Simulation summary

Compound; Case; Functional; Remark; ¹⁷O NMR quadrupolar coupling parameter C_Q [MHz]; Quadrupole asymmetry parameter η
amorphous InGaZnO4; "O atom (bonded to 1 In, 1 Ga and 1 Zn; 3.03 Å from the defect) at an O vacancy (charge 0; the missing O was bonded to 1 In and 3 Zn; nearest metals Zn at 1.6 Å, Zn at 1.8 Å, In at 1.9 Å, Zn at 2.5 Å and Ga at 3.3 Å)"; r²SCAN; "such values missed their lab check; a learned potential made the glass"; 4.76; 0.43